Q: What does HSE06 give for a Ga dangling bond (backed by two As and one O) with Si in place of the Ga near the interface of Al2O3 on cation-terminated In0.5Ga0.5As(001) (0.4 Å into the In0.5Ga0.5As from interface 1, the upper cation-terminated (001) face of In0.5Ga0.5As against Al2O3) (remark: one site in one model; one charge is only metastable; this method missed its lab check)?
A: The (0/-1) charge transition level above the VBM of In0.5Ga0.5As is 2.50 eV.